crystal	space group	method	result
TiV2Te6	No. 12	r2SCAN+rVV10	elastic stiffness C11 46.1 GPa; elastic stiffness C12 26.1 GPa; elastic stiffness C13 20.0 GPa; elastic stiffness C22 77.9 GPa; elastic stiffness C23 19.8 GPa; elastic stiffness C33 72.1 GPa
TiNiRhGe	No. 119	r2SCAN meta-GGA	elastic stiffness C11 249 GPa; elastic stiffness C12 168 GPa; elastic stiffness C13 177 GPa; elastic stiffness C33 259 GPa; elastic stiffness C44 76.2 GPa; elastic stiffness C66 88.4 GPa
LaYPd4In2	No. 187	r2SCAN meta-GGA	elastic stiffness C11 155 GPa; elastic stiffness C12 88.4 GPa; elastic stiffness C13 68.8 GPa; elastic stiffness C33 131 GPa; elastic stiffness C44 30.3 GPa
Zr3Zn2Ga4	No. 12	r2SCAN meta-GGA	elastic stiffness C46 6.6 GPa
Pt8Al2Sb	C2/m	r2SCAN meta-GGA	elastic stiffness C44 83.3 GPa; elastic stiffness C55 38.5 GPa; elastic stiffness C66 69.3 GPa; elastic stiffness C15 -12.4 GPa; elastic stiffness C25 -3.6 GPa; elastic stiffness C35 -6.2 GPa
Sr2AgBi2	No. 12	r2SCAN+rVV10	elastic stiffness C11 62.7 GPa; elastic stiffness C12 23.5 GPa; elastic stiffness C13 23.6 GPa; elastic stiffness C22 75.3 GPa; elastic stiffness C23 25.2 GPa; elastic stiffness C33 68.8 GPa
CuRhSe4	No. 10	r2SCAN meta-GGA	elastic stiffness C11 85.9 GPa; elastic stiffness C12 41.3 GPa; elastic stiffness C13 12.8 GPa; elastic stiffness C22 150 GPa; elastic stiffness C23 33.1 GPa; elastic stiffness C33 75.9 GPa
Y2NiCoO6	No. 148	r2SCAN+U	elastic stiffness C15 -29.2 GPa
RuBiAs	No. 14	r2SCAN meta-GGA	elastic stiffness C11 162 GPa; elastic stiffness C12 93.4 GPa; elastic stiffness C13 64.2 GPa; elastic stiffness C22 193 GPa; elastic stiffness C23 84.4 GPa; elastic stiffness C33 169 GPa
Ti4CN3	R-3m	r2SCAN meta-GGA	elastic stiffness C11 557 GPa; elastic stiffness C12 149 GPa; elastic stiffness C13 159 GPa; elastic stiffness C33 543 GPa; elastic stiffness C44 214 GPa; elastic stiffness C14 -15.4 GPa
Nb2Rh4Zn3	No. 12	r2SCAN meta-GGA	elastic stiffness C44 95.4 GPa; elastic stiffness C55 60.4 GPa; elastic stiffness C66 99.5 GPa; elastic stiffness C15 24.8 GPa; elastic stiffness C25 -10.1 GPa; elastic stiffness C35 -39.8 GPa
MnAu3Zn	No. 11	r2SCAN meta-GGA	elastic stiffness C11 185 GPa; elastic stiffness C12 83.1 GPa; elastic stiffness C13 125 GPa; elastic stiffness C22 183 GPa; elastic stiffness C23 105 GPa; elastic stiffness C33 184 GPa
C16H11OCl	P1	r2SCAN+rVV10	elastic stiffness C24 -1.6 GPa; elastic stiffness C25 1.0 GPa; elastic stiffness C26 2.1 GPa; elastic stiffness C34 -4.1 GPa; elastic stiffness C35 4.4 GPa; elastic stiffness C36 -1.0 GPa
AgSn4(PO4)6	No. 2	r2SCAN meta-GGA	elastic stiffness C44 58.0 GPa; elastic stiffness C55 27.2 GPa; elastic stiffness C66 46.7 GPa; elastic stiffness C14 18.6 GPa; elastic stiffness C15 -4.2 GPa; elastic stiffness C16 -1.9 GPa
heterosite FePO4	-	r2SCAN+U	elastic stiffness C44 39.4 GPa; elastic stiffness C55 47.8 GPa; elastic stiffness C66 57.3 GPa
FeIr2Ge4	C2/m	r2SCAN meta-GGA	elastic stiffness C11 168 GPa; elastic stiffness C12 76.7 GPa; elastic stiffness C13 43.6 GPa; elastic stiffness C22 148 GPa; elastic stiffness C23 85.5 GPa; elastic stiffness C33 215 GPa
Y3Ru2Rh	No. 123	r2SCAN meta-GGA	elastic stiffness C11 208 GPa; elastic stiffness C12 77.7 GPa; elastic stiffness C13 72.1 GPa; elastic stiffness C33 212 GPa; elastic stiffness C44 39.9 GPa; elastic stiffness C66 39.8 GPa
CaSnTeO6	No. 163	r2SCAN meta-GGA	elastic stiffness C11 254 GPa; elastic stiffness C12 118 GPa; elastic stiffness C13 56.7 GPa; elastic stiffness C33 110 GPa; elastic stiffness C44 47.4 GPa; elastic stiffness C15 11.1 GPa
La2MgGa	Cmcm	r2SCAN meta-GGA	elastic stiffness C11 103 GPa; elastic stiffness C12 24.8 GPa; elastic stiffness C13 23.0 GPa; elastic stiffness C22 94.4 GPa; elastic stiffness C23 27.2 GPa; elastic stiffness C33 83.3 GPa
CaCuAgGe2	No. 119	r2SCAN meta-GGA	elastic stiffness C11 134 GPa; elastic stiffness C12 31.5 GPa; elastic stiffness C13 63.5 GPa; elastic stiffness C33 143 GPa; elastic stiffness C44 38.4 GPa; elastic stiffness C66 26.2 GPa
VMn4Ga	No. 12	r2SCAN meta-GGA	elastic stiffness C44 103 GPa; elastic stiffness C55 75.1 GPa; elastic stiffness C66 99.7 GPa; elastic stiffness C15 -31.3 GPa; elastic stiffness C25 6.9 GPa; elastic stiffness C35 25.3 GPa
BaMg5Zn2	No. 71	r2SCAN meta-GGA	elastic stiffness C11 38.0 GPa; elastic stiffness C12 31.9 GPa; elastic stiffness C13 32.4 GPa; elastic stiffness C22 68.8 GPa; elastic stiffness C23 13.5 GPa; elastic stiffness C33 63.2 GPa
Y4SnPTe2	No. 10	r2SCAN+rVV10	elastic stiffness C11 124 GPa; elastic stiffness C12 35.7 GPa; elastic stiffness C13 46.5 GPa; elastic stiffness C22 123 GPa; elastic stiffness C23 47.4 GPa; elastic stiffness C33 108 GPa
Cu2NiSnSe4	No. 5	r2SCAN meta-GGA	elastic stiffness C44 28.1 GPa; elastic stiffness C55 23.7 GPa; elastic stiffness C66 35.2 GPa; elastic stiffness C15 -10.5 GPa; elastic stiffness C25 -0.5 GPa; elastic stiffness C35 11.8 GPa